Simulation summary

| Compound | Symmetry | Case | Theory | Remark | Result |
|---|---|---|---|---|---|
| rhombohedral Ti2HgCaO6 | R3, No. 146 | - | r2SCAN | - | ΔEf -2.76 eV/atom |
| MgZrTi2N4 | P4/mmm | - | r2SCAN | - | total magnetic moment per atom 0.00 μ_B/atom |
| MgBe3GeN4 | P3m1 | - | r2SCAN | - | volume per atom 8.4 Å^3/atom |
| Hf3Sn5S12 | R-3m | element: Sn | r²SCAN+rVV10, calibrated | - | ¹¹⁹Sn isomer shift 1.94 mm/s |
| YAu2Sn | Fm-3m | - | r2SCAN | - | ΔEf -0.70 eV/atom |
| Ca3H3S | P3m1 | - | a learned potential, on a structure that the potential relaxed and DFT didn't | - | mean atomic volume of the structure optimised with a machine-learned potential and not with DFT 18.13 Å^3/atom; MLIP formation energy (MLIP-relaxed structure, no DFT relaxation) -0.892 eV/atom; MLIP energy above competing phases (MLIP-relaxed structure, no DFT relaxation) 223 meV/atom |
| triclinic VGaO4 | P-1, No. 2 | - | r²SCAN+U | - | electronic part of the relative permittivity (εel) 3.89; frequency of the lowest-lying optical mode 76 cm-1; ω_max(Γ) with LO–TO splitting 1062 cm-1; greatest of the three principal refractive indices 1.99; largest principal value of Z*(V) 4.19 e |
| cubic Al5Co4Fe4Si3 | P-43m, No. 215 | - | r2SCAN | - | G-modulus 160 GPa; Young's modulus (Y) 390 GPa |
| hexagonal MoInS2 | P-6m2, No. 187 | - | LDA | - | ρ_calc 5.98 g/cc; energy relative to the most stable decomposition products 53 meV/atom; electronic density of states at the Fermi level N(EF) 0.36 per eV per atom |
| orthorhombic MgGe2B12 | Imma, No. 74 | - | Meep, on r²SCAN+rVV10 with the gap of HSE06 | - | flat-lens zone efficiency η under 633 nm illumination 71 % |
| tetragonal V3SbO10 | P4/n, No. 85 | - | r2SCAN | - | electronic part of the relative permittivity (εel) 6.32 |
| Ca9FeO10 | C2/m | - | r²SCAN+U | - | ρ_calc 3.57 g/cc; energy relative to the most stable decomposition products 22 meV/atom |
| tetragonal YTlSe4 | I4/mcm, No. 140 | - | r²SCAN+rVV10 | - | volume per atom 26.5 Å^3/atom |
| trigonal InGe2O6 | P-31m, No. 162 | (10-11) surface plane | r²SCAN+rVV10 | may be polar | surface energy σ 0.95 J/m^2 |
| cubic WVTi2 | F-43m, No. 216 | (210) surface plane | r2SCAN | - | work function φ 3.78 eV |
| Ca3Pd | Pnma | (011) surface | r2SCAN | - | surface energy σ 0.62 J/m^2 |